DFT results

Compound	Space group	System	Theory	Result
Ta3WC2N2	Cm, no. 8	-2.4% biaxial strain in the (100) plane	DFT (PBEsol)	electronic DOS in a window of about ±0.2 eV centered on the Fermi energy 0.342 states/eV per atom; E(ε) − E(0) 33.22 meV atom⁻¹; avg. in-plane stress (+ = tension) -21.89 GPa
Ta-Nb-Mo compound TaNbMo3	R3m, no. 160	-	DFT (PBEsol)	electronic DOS in a window of about ±0.2 eV centered on the Fermi energy 0.529 states/eV per atom